DFT results

Task: estimate the DFT-HSE06 result for LaPdGe (P63/mmc).
Answer: DOS near EF (about ±0.2 eV) 0.787 states/eV per atom